DFT results

According to rev-vdW-DF2//r2SCAN+rVV10, the reaction CoCp2 → C10H9Co* + H* (by C-H scission; CoCp2 = bis(cyclopentadienyl)cobalt) on clean (110) facet of Mo (1.12 nm² cell) (remark: not checked against measurements) has a reaction energy from the separated reactants to the adsorbed products, with the surface annealed of -4.78 eV. According to rev-vdW-DF2//r2SCAN+rVV10, the reaction Ge-H* + PH2(tBu) → Ge-PH2* + isobutane (PH2(tBu) = (tert-butyl)phosphine) on hydrogen-passivated Si0.5Ge0.5(100)-(2×1) surface with a single H on every dimer atom (1.22 nm² cell) (remark: r2SCAN+rVV10 missed its lab check on barriers; a lower path may exist; a structure isn't fully relaxed; one random arrangement of the alloy) has an activation energy Ea referenced to the adsorbed state of 2.70 eV and an ETS − E(separated reactants) of 2.36 eV.